First-principles data

Crystal; Symmetry; System; Functional; Remark; Result
TlLuTe2; No. 166; -; GGA-PBEsol; -; lowest optical-branch frequency at the BZ center (negative for an imaginary mode) 46.66 cm^-1
As2P5Br3; No. 8; -; r²SCAN+rVV10; doubtful; electronic density of states near the Fermi level (within about 0.2 eV) 0.258 states/eV per atom
Pt8GeSi3; Pm; on the lattice of Ni8GeSi3; GGA-PBEsol; -; electronic density of states near the Fermi level (within about 0.4 eV) 0.275 states/eV per atom
Mg6TeSeO12; R-3; -; SevenNet-l3i5 (machine-learned potential); -; cell volume per atom 11.1 Å^3/atom